DFT results

| formula | space group | system | theory | energy of substitution [eV] |
|---|---|---|---|---|
| magnesium carbide (Mg2C3) | C2/m, #12 | W on the Mg site, substituted fraction x = 1/16 | HSE06 | 2.95 |
| L12 NbRu3 | Pm-3m | V substituting for Nb, 1 in 8 | PET-MAD-S 1.6 (machine-learned potential) | 0.43 |